DFT results

an O vacancy near the SiO<sub>2</sub>/Si<sub>3</sub>N<sub>4</sub> interface (0.4 Å into the amorphous SiO2 from interface 1, at a site bonded to 2 Si) was studied in HSE (remark: one site in one model; shallow levels aren't counted; the carrier is trapped on other atoms nearby), where its stable charge state q at E<sub>F</sub> = E<sub>V</sub> (amorphous Si<sub>3</sub>N<sub>4</sub>) equals 0.00 e and its stable charge state at the CBM of amorphous Si<sub>3</sub>N<sub>4</sub> equals -2 e.